DFT results

| Crystal | Symmetry | Case | Method | Density of states N(E) averaged over approximately EF ± 0.4 eV [states/eV per atom] |
|---|---|---|---|---|
| Hf2Zn3Ga | Pmm2 | neutral Hf vacancy (next to 2 Ga, 2 Hf and 10 Zn), 36-atom cell | r2SCAN+SOC | 0.423 |